self-trapped holes (a peroxide at charge +2) in amorphous In-Ga oxide (In:Ga = 1:5), on atoms within a few Å of an O site at the top of the valence band, originally bonded to Ga at 1.85 Å, Ga at 1.90 Å, In at 2.23 Å
functional: HISS
remark: a learned potential made the glass; not checked against measurements, and a related check on crystals missed; one site in one model
transition level ε(2+/0) measured down from the CBM: 2.80 eV
transition level ε(2+/0) measured from the VBM: 1.47 eV

gaseous AlH3(NCMe), name: (acetonitrile)trihydridoaluminium
functional: binary-encounter-Bethe (BEB) theory on G0W0 levels//ωB97X-D3(BJ)
remark: this method missed its lab check
σ_max (total electron-impact ionization): 10.9 Å²